DFT results

Compound & Case & Method & Remark & Result \\
\hline
*Ni(CO) → *Ni + *CO on NiSi(111), Ni/Si-terminated & - & RPBE//rev-vdW-DF2 & this method puts whole depositions too far uphill & ΔEr (each adsorbed species calculated separately) 0.84 eV \\
elementary step SiH3SiH2* + * → SiH3* + SiH2* on W(110) & - & r²SCAN+rVV10//rev-vdW-DF2 & not checked against measurements; an adsorbate has partly split & ΔEr (each adsorbed species calculated separately) -0.13 eV \\
the reaction BHOC(CH3)(CHC(CH3)(O))* → acac* + BH* on Ru(10-11) & acac: acetylacetonate & r²SCAN+rVV10//rev-vdW-DF2 & not checked against measurements & ΔEr (each adsorbed species calculated separately) -0.49 eV \\
decomposition of surface-bound CCF3 to surface-bound CCF2 and fluorine adatom on Ir(111) & - & r²SCAN+rVV10//rev-vdW-DF2 & not checked against measurements & ΔEr (each adsorbed species calculated separately) 0.43 eV \\
decomposition of surface-bound CH3CCCCH3 to surface-bound CH3CCCCH2 and hydrogen adatom on Mo(110) & - & rev-vdW-DF2 & not checked against measurements & ΔEr (each adsorbed species calculated separately) -0.10 eV \\
the reaction Al(CH3)2Cl* + RhF6* → Al(CH3)2ClF* + RhF5* on Al/Rh-terminated RhAl(110) & - & RPBE//rev-vdW-DF2 & this method puts whole depositions too far uphill & ΔEr (each adsorbed species calculated separately) -3.70 eV \\
a-Si3N4 with 4.3 NH2/nm² and 4.3 NH/nm² & reaction FC6H4NH2 → C6H5FN* + H* (by N-H scission, opening one of the surface's Si-N bonds), A = 1.16 nm² per cell & r²SCAN+rVV10 & not checked against measurements; its edge-sharing tetrahedra may be unusually reactive; one patch of a glass that a learned potential made; the slab has a lower form & reaction energy with the products still adsorbed, referenced to the separated reactants -0.74 eV \\
decomposition of surface-bound SiH2I2 to surface-bound SiH2I and iodine adatom on Cu(111) & - & RPBE//rev-vdW-DF2 & not checked against measurements; an adsorbate has partly split & ΔEr (each adsorbed species calculated separately) -0.11 eV \\
amorphous Si28B24N54C8H10 cell representing SiBCN with 8 at.% H & reaction B-N + H2 → B-H + H-N of one molecule with one B-N bond, one site chosen for a low-lying TS, bond length 1.55 Å, attacked B neighbors: 3 N, leaving N neighbors: 2 B + 1 Si, angles to the bond: 105°, 118° & rev-vdW-DF2 on r²SCAN+rVV10 geometries & the same calculation in r2SCAN+rVV10 missed its lab check on reaction energies; the glass is a bond-switching model; this glass's gap and easiest reactions may be those of defects & energy of reaction from the separated gas molecule and glass, negative when energetically favored -1.02 eV \\
reaction Ta(N(CH3)2)(NH)* → Ta(N(CH3)2)N* + H* on N-terminated ε-TaN(10-11) & - & optB88-vdW//rev-vdW-DF2 & this method puts whole depositions too far uphill & ΔEr (each adsorbed species calculated separately) -0.77 eV \\
amorphous Ta2O5 with 4.7×10¹⁴ OH/cm² & reaction Ru(PhEt)(Et-chd) → Ru(PhEt)* + Et-chd (Ru(PhEt)(Et-chd) = (1-ethyl-1,4-cyclohexadiene)(ethylbenzene)ruthenium), A = 1.27 nm² per cell & rev-vdW-DF2//r²SCAN+rVV10 & not checked against measurements; one patch of a glass that a learned potential made; the slab has a lower form & reaction energy with the products still adsorbed, referenced to the separated reactants 0.62 eV; overall reaction energy, separated reactants to separated products 0.97 eV; product desorption energy 0.35 eV \\
amorphous Al2O3 with 7.2 OH per nm² & reaction O-H* + SiMe2(NMe2)2 → O-SiMe2(NMe2)* + HNMe2 (SiMe2(NMe2)2 = bis(dimethylamino)dimethylsilane), 1.11 nm² cell & optB88-vdW//r²SCAN+rVV10 & not checked against measurements; one patch of a glass that a learned potential made; the gaseous product is hardly bound there; the slab has a lower form & reaction energy with the products still adsorbed, referenced to the separated reactants -0.84 eV \\
Si(001)-(2×1)-H surface with SB steps (rebonded) & reaction Cl(g) + H* → HCl(g) (abstraction by a radical) at a surface Si atom that is rebonded to a step, A = 4.73 nm² per surface cell & rev-vdW-DF2//r²SCAN+rVV10 & not checked against measurements; the path is probably at a poor site & reaction energy ΔE, separated reactants → separated products -1.13 eV; E(adsorbed products) − E(separated reactants), before desorption -1.37 eV; E_des of the gaseous product 0.24 eV \\
the reaction Al(N(CH3)2)3* + Ti(N(CH3)2)2Cl2* → Al(N(CH3)2)3Cl* + Ti(N(CH3)2)2Cl* on Al-terminated Al3Ti(110) & - & r²SCAN+rVV10//rev-vdW-DF2 & this method puts whole depositions too far uphill & ΔEr (each adsorbed species calculated separately) 0.33 eV \\
reaction of adsorbed cyclo[C(CHCH)CCHCHCH] with adsorbed O to adsorbed cyclo[C(CCH)CCHCHCH] and OH on Rh(211) & - & rev-vdW-DF2 & not checked against measurements & ΔEr (each adsorbed species calculated separately) -0.32 eV \\
elementary step MoO(NH3)Cl* → MoO(HCl)(NH2)* on β-Mo2N(001) with Mo/N termination & - & optB88-vdW//rev-vdW-DF2 & this method puts whole depositions too far uphill & ΔEr (each adsorbed species calculated separately) 2.11 eV \\
Si(100)-(2×1), with one Cl on each dimer atom & reaction Cl* + GeH4 → H* + GeH3Cl, 1.18 nm² cell & optB88-vdW//r²SCAN+rVV10 & not checked against measurements & reaction energy with the products still adsorbed, referenced to the separated reactants 0.20 eV; overall reaction energy, separated reactants to separated products 0.26 eV \\
dissociation of adsorbed SiH3Cl into SiH3* and Cl* on Si-terminated t-MoSi2(112) (tetragonal) & - & rev-vdW-DF2 & not checked against measurements & ΔEr (each adsorbed species calculated separately) -1.19 eV \\
amorphous HfO2 with 6.7×10¹⁴ OH/cm² & reaction O-H* + HfCp2Me2 → O-Hf(C5H5)2Me* + CH4 (HfCp2Me2 = bis(cyclopentadienyl)dimethylhafnium) at a full inhibitor layer of acetylacetone (enol) (bound by Hacac + OH* → C5H7O2* + H2O; 3.3 per nm²), A = 1.19 nm² per cell & r²SCAN+rVV10 & not checked against measurements; a spectator ligand has slipped on or left its metal; a surface atom is drawn up, over an unknown barrier; one patch of a glass that a learned potential made & reaction energy with the products still adsorbed, referenced to the separated reactants 0.20 eV \\
elementary step CH2CNC* + * → CH2C* + CN* on Ni(111) & - & RPBE//rev-vdW-DF2 & not checked against measurements & ΔEr (each adsorbed species calculated separately) -0.59 eV \\
reaction cyclo[CH(SiI)CHCHCHCH]* → cyclo[CH(Si)CHCHCHCH]* + I* on Si-terminated TiSi(210) (axes b < c < a) & - & r²SCAN+rVV10//rev-vdW-DF2 & not checked against measurements & ΔEr (each adsorbed species calculated separately) 0.24 eV \\
the reaction C6H6* → cyclo[CCHCHCHCHCH]* + H* on Si-terminated Mo3Si(110) & - & r²SCAN+rVV10//rev-vdW-DF2 & not checked against measurements & ΔEr (each adsorbed species calculated separately) 0.20 eV \\
Al(CH3CH(CH2)CH3)3Br* → Al(CH3CH(CH2)CH3)3* + Br* on the Al-terminated Al3Ta(110) surface & - & optB88-vdW//rev-vdW-DF2 & this method puts whole depositions too far uphill & ΔEr (each adsorbed species calculated separately) 0.12 eV \\
amorphous MoO3 with an OH density of 4.1 nm⁻², as a model of native Mo oxide & reaction OH* + BuSH → SBu* + H2O (BuSH = butanethiol), A = 1.46 nm² per cell & optB88-vdW//r²SCAN+rVV10 & not checked against measurements; one patch of a glass that a learned potential made & reaction energy with the products still adsorbed, referenced to the separated reactants -0.16 eV; overall reaction energy, separated reactants to separated products 1.00 eV; reaction energy from the separated reactants to the separated products, with the surface annealed 0.79 eV; product desorption energy 1.16 eV \\